Calculated properties

We ran r2SCAN+rVV10 on Cl-adsorbed Pt(111) (θ = 1.2 Cl/nm², initially adsorbate-free surface) (periodic surface cell, 0.80 nm² in area) (remark: from a provisional projection; r2SCAN+rVV10's magnetism here may be an artefact) and found that its average back-bond ICOHP to Pt before surface modification (bonds that stay intact, surface Pt that receives 1 added Cl) is -1.08 eV and its post-modification mean ICOHP of surviving Pt-Pt back bonds at surface Pt bonded to 1 added Cl is -1.00 eV.